formula, symmetry, system, method, net spin moment [Bohr magnetons per atom]
RbFeF4, P4/mmm, +3% biaxial strain in the (001) plane, DFT-PBEsol, 0.00
MnPtCo2, P4mm, -, DFT (LDA), 1.58